Computed values

SrSnS2(100) surface in Pmn21, No. 31, film 8.3 angstroms in thickness | PBEsol | surface energy γ 0.5 J/m2
Na2UO3(010) surface in C2/m, No. 12, film 5.1 angstroms in thickness | PBEsol | surface energy γ 1.2 J/m2
CaSnF6(001) surface in Fm-3m, No. 225, film 12.7 angstroms in thickness | WC (remark: doubtful: it includes the strain energy of another functional's geometry) | surface energy γ 0.4 J/m2
Sr2Ag2In(010) surface in C2/c, No. 15, film 6.1 angstroms in thickness | PET-MAD-S 1.6 (machine-learned potential) | surface energy γ 0.7 J/m2